With r2SCAN+rVV10, we obtain for HgLi3Na3Br8 (R-3m, rhombohedral) a nearest neighbours (Li–Br) of 2.76 Å, a nearest neighbours (Hg–Br) of 2.82 Å and a nearest neighbours (Na–Br) of 2.91 Å.

With r2SCAN+U, we obtain for CoLi4SiO6 (C2, monoclinic) a nearest neighbours (Si–O) of 1.78 Å, a nearest neighbours (Co–O) of 1.84 Å and a nearest neighbours (Li–O) of 1.97 Å.

With r²SCAN, we obtain for In2Pt9Zr (P4/mmm, tetragonal) a nearest neighbours (Pt–In) of 2.82 Å, a nearest neighbours (Pt–Pt) of 2.82 Å and a nearest neighbours (Zr–Pt) of 2.82 Å.

Calculations on Pt2La4I3 (P-3m1, trigonal) with r2SCAN+rVV10 yield a nearest neighbours (La–Pt) of 2.90 Å and a nearest neighbours (La–I) of 3.32 Å.

Calculations on YbWN3 (C2/c) with r²SCAN yield a nearest neighbours (W–N) of 1.79 Å and a nearest neighbours (Yb–N) of 2.25 Å.

Calculations on Ga3Ir2Ca2 (C2/m, monoclinic) with r²SCAN yield a nearest neighbours (Ir–Ga) of 2.50 Å and a nearest neighbours (Ca–Ir) of 2.92 Å.

Calculations on CuFeCm2O6 (P2_1/c, monoclinic) with r2SCAN+U yield a nearest neighbours (Fe–O) of 1.98 Å, a nearest neighbours (Cu–O) of 1.99 Å and a nearest neighbours (Cm–O) of 2.33 Å.

With r²SCAN, we obtain for Fe3HfB2 (P6/mmm, hexagonal) a nearest neighbours (Fe–B) of 2.12 Å and a nearest neighbours (Hf–B) of 2.74 Å.